Calculated properties

1. CaTlBr3 [P21/m]: r2SCAN calculated bandgap energy 4.03 eV
2. hexagonal Gd2O3 [P-3m1]: GAM max. atomic spin moment ms 6.749 μB
3. InAl4P5(100) slab [I-4], 13.1 Å film: r²SCAN+D3(BJ)-ATM CBM depth below vacuum 4.30 eV
4. Pt4PdZn5(101) slab [P4/mmm], 11.2 Å film: r2SCAN vacuum work function 4.33 eV
5. La2CoAlO6(11-20) slab [R-3], 5.4 Å film: HSE06 ionization energy 6.61 eV
6. potassium manganese fluoride(100) slab [P21/m], 8.8 Å film: LDA+U (remark: not the ground state; doubtful: it includes the strain energy of another functional's geometry) surface energy per unit area 0.73 J/m2
7. D019 MoCo3 [P63/mmc]: PBEsol magnetic moment 0.19 μB per atom
8. Y3Sc4N7 [R-3m], point defect Zr_{Y} (site 1 of 2), 1 in 9: PBEsol (remark: doubtful: it relaxed to a cell whose proportions differ from the given one's by over 8%) calculated energy of the lowest unoccupied state relative to the highest occupied state 0.000 eV
9. Sc2BiS [R-3m]: r2SCAN formation energy from the elements -1.42 eV per atom
10. Mg4Co [C2/c]: HSE06 electronic DOS in a window of about ±0.2 eV centered on the Fermi energy 0.364 states/eV per atom, electron spin polarization in an energy window around EF -9.82 %, max. atomic spin moment ms 1.653 μB
11. NaReF6 [Fm-3m], (110) surface, 8.9 Å film: r²SCAN+D3(BJ)-ATM ionization energy 6.18 eV
12. YScIn2N4 [P21/m]: PBEsol (remark: without LO-TO splitting) highest phonon wavenumber at q = 0 (without LO–TO splitting) 594 cm^-1
13. InNiF6 [R-3]: r2SCAN formation energy from the elements -2.33 eV per atom
14. MgPt2In [I4/mmm], neutral point defect Pt_{Mg}, 32-atom cell, from the pure elements: optB88-vdW (remark: doubtful: it includes the strain energy of another functional's geometry) E_f 1.05 eV
15. Mn5Si3-type Zr5Si3: OFR2 electronic DOS in a window of about ±0.4 eV centered on the Fermi energy 0.510 states/eV per atom
16. Zr2V3W [R-3m], neutral vanadium-on-W antisite, 24-atom cell, from the pure elements: r2SCAN E_f 0.55 eV